First-principles data

1. bare molybdenum(110), MoCl5 adsorbed on a full inhibitor layer of methanesulfonic acid (bound by MeSO3H → CH3SO3* + ½ H2; 5.9 per nm²), 1.54 nm² cell: rev-vdW-DF2//r2SCAN+rVV10 (remark: not checked against measurements; the adsorbed precursor is ionized, so this holds only at about one per cell) molecular adsorption energy (negative if bound) -1.18 eV
2. a-SiO2 with a surface OH coverage of 4.1 per nm², HfCl4 adsorbed on a full inhibitor layer of butylphosphonic acid (bound by BuPO3H2 + OH* → PC4H10O3* + H2O; 3.4 per nm²), 1.45 nm² cell: ωB97M-V//r2SCAN+rVV10 (remark: not checked against measurements; includes a rearrangement of the surface; one patch of a glass that a learned potential made; the slab has a lower form) molecular adsorption energy (negative if bound) -2.24 eV
3. layered hexagonal (held flat) AlN with In on 25% of the cation sites, with the dopants filling adjacent basal planes in turn, stress-free, Al36In12N48 cell: r2SCAN+rVV10 volume per cation site 22.42 Å³, c/a ratio 1.274
4. monoclinic InGaZnO4 (P2/m, no. 10), complex of an aluminum substitutional on gallium and the oxygen vacancy, Ga and Zn ordered in rows, charge 0, on the O site with 2 Ga at 1.88 to 2.15 Å and 2 Zn at 1.97 Å: r²SCAN (remark: the vacancy's electrons may be shared out unevenly) Bader charge of O (one atom 1.8 Å from the defect's centre) -1.46 e, Bader charge of O (mean over 2 atoms 1.9 Å from the defect's centre) -1.45 e, Bader charge of Ga (one atom 2.2 Å from the defect's centre) 1.30 e, Bader charge of Zn (mean over 2 atoms 2.3 Å from the defect's centre) 1.02 e, Bader charge of O (one atom 3.0 Å from the defect's centre) -1.45 e, Bader charge of Ga (mean over 2 atoms 3.4 Å from the defect's centre) 1.92 e